DFT results

Al1 As5 B2 Ga2 in R3m, rhombohedral, R3m order with 20% unlike pairs / DFT-HSE06 / ΔE relative to the R3m ordered structure (40% unlike pairs): 4.886 meV per atom